According to GGA-PBEsol, the La3Ti2N6 (101) surface [I4/mmm, #139] (t_film = 3.9 Å) has a density of states within about 0.2 eV of the Fermi level of 0.682 states/eV per atom.
According to HSE06+D3(BJ), a two-dimensional (2D) nanosheet of ordered Hf0.75Ti0.25Bi [Pmmn, #59] (1L) (remark: doubtful) has a density of states within about 0.2 eV of the Fermi level of 0.377 states/eV per atom.
At the HISS level, the Sc2N (11-20) surface [P63mc, #186] (t_film = 8.0 Å) shows a density of states within about 0.2 eV of the Fermi level of 0.715 states/eV per atom.
At the r2SCAN+rVV10 level, the Ni5Ga2Sb (100) surface [I4/mmm, #139] (t_film = 5.6 Å) shows a density of states within about 0.2 eV of the Fermi level of 0.695 states/eV per atom.
At the HISS level, the Ni8InSn2 (001) surface [Immm, #71] (t_film = 10.9 Å) shows a density of states within about 0.2 eV of the Fermi level of 0.514 states/eV per atom.
According to rev-vdW-DF2, the SrMgAu5 (100) surface [I-4m2, #119] (t_film = 14.3 Å) has a density of states within about 0.2 eV of the Fermi level of 0.291 states/eV per atom.
At the GGA-PBEsol level, BaCuAlSi2 [I-4m2] shows a density of states within about 0.2 eV of the Fermi level of 0.250 states/eV per atom.
At the HSE level, the Hf2MnB2 (101) surface [P4/mbm, #127] (t_film = 7.3 Å) shows a density of states within about 0.2 eV of the Fermi level of 0.269 states/eV per atom, a spin polarisation near the Fermi level of 2.37 % and a largest spin moment on one atom of 3.883 μB.
According to DFT-LDA, a two-dimensional (2D) nanosheet of MnNiSTe [R3m, #160] (2 ML) has a density of states within about 0.2 eV of the Fermi level of 0.587 states/eV per atom, a spin polarisation near the Fermi level of 39.13 % and a largest spin moment on one atom of 3.452 μB.
At the r²SCAN level, the Zr3Ta2AlC2 (11-20) surface [P3m1, #156] (t_film = 6.3 Å) shows a density of states within about 0.2 eV of the Fermi level of 0.665 states/eV per atom.
According to optB86b-vdW, the WPt4 (110) surface [I4/m, #87] (t_film = 4.4 Å) has a density of states within about 0.2 eV of the Fermi level of 1.120 states/eV per atom.
According to rMS-RPBEl, Mo2RhNi [I4/mmm] has a density of states within about 0.2 eV of the Fermi level of 0.918 states/eV per atom and a mean Fermi velocity of 3.514 10⁵ m/s.
At the r2SCAN+SOC level, Hf3Ge2 [P4/mbm, #127] shows a density of states within about 0.2 eV of the Fermi level of 0.609 states/eV per atom.
According to OFR2, the MnP-type PdSi (110) surface [Pnma, #62] (t_film = 7.3 Å) has a density of states within about 0.2 eV of the Fermi level of 0.312 states/eV per atom.
According to HSE12+SOC, the La2YSb2 (100) surface [P4/mbm, #127] (t_film = 12.5 Å) has a density of states within about 0.2 eV of the Fermi level of 0.746 states/eV per atom.
At the r²SCAN level, the Ti4WGe3 (101) surface [I4/mcm, #140] (t_film = 4.5 Å) shows a density of states within about 0.2 eV of the Fermi level of 0.882 states/eV per atom.
At the r²SCAN level, the V5Al (100) surface [Cmmm, #65] (t_film = 8.6 Å) shows a density of states within about 0.2 eV of the Fermi level of 1.179 states/eV per atom.
According to GGA-PBEsol, a (001) film of La3Pt2Cu4 (about 8 Å thick ({10-11} on the underlying hexagonal axes), with Ni for the outermost Cu) has a density of states within about 0.2 eV of the Fermi level of 0.447 states/eV per atom.
According to r²SCAN, the (100) surface of V2Pt3Pd [Cmmm] (7.7 Å film) has a density of states within about 0.2 eV of the Fermi level of 1.054 states/eV per atom.
At the vdW-DF2 level, Nb2CSi [P63/mmc, #194] shows a density of states within about 0.2 eV of the Fermi level of 0.360 states/eV per atom.
According to HSE, the CsCl-type ScPt (110) surface (t_film = 11.5 Å) has a density of states within about 0.2 eV of the Fermi level of 0.436 states/eV per atom.
At the r2SCAN+SOC level, the V4MoIr5 (101) surface [P4/mmm, #123] (t_film = 10.8 Å) shows a density of states within about 0.2 eV of the Fermi level of 0.876 states/eV per atom.
According to HSE03, the Sr2NiCu3Si2 (11-20) surface [P3m1, #156] (t_film = 4.1 Å) has a density of states within about 0.2 eV of the Fermi level of 0.488 states/eV per atom.
At the GGA-PBEsol level, the BaPtGa (100) surface [P4/nmm, #129] (t_film = 4.6 Å) (remark: doubtful) shows a density of states within about 0.2 eV of the Fermi level of 0.855 states/eV per atom.